Calculated properties

When Fe5V [P2/m] is calculated with MS-PBEl (remark: doubtful), the net magnetic moment μ is 1.56 μB per atom.
When MnCd2I5Cl [Cm] (+3% strain along the [100] axis, no transverse cell relaxation) is calculated with rVV10, the net magnetic moment μ is 0.56 μB per atom.
When B2 RhMn is calculated with PBEsol+SOC, the net magnetic moment μ is 2.04 μB per atom.
We ran r²SCAN+SOC on PdFeZr2 [P4/mmm] and found that its net magnetic moment μ is 0.23 μB per atom.